First-principles data

Sr₂IrO₄ [I4/mmm, no. 139] by LDA → density of states within about 0.2 eV of the Fermi level 0.530 states/eV per atom